Na2ZnSnSeS3 in Cm / HSE06 (remark: doubtful: it includes the strain energy of another functional's geometry) / enthalpy of mixing ΔH_mix from the I-42m end members Na2ZnSnS4 and Na2ZnSnSe4: 2.672 meV atom⁻¹